Simulation summary

| crystal | symmetry | theory | density of electronic states g(E) within roughly 0.4 eV on either side of the Fermi level [states/eV per atom] | frequency of the highest optical mode at Γ in the computed cell [1/cm] |
|---|---|---|---|---|
| Hg₂OTe | Cm | GGA-PBEsol | 0.131 | 378.8 |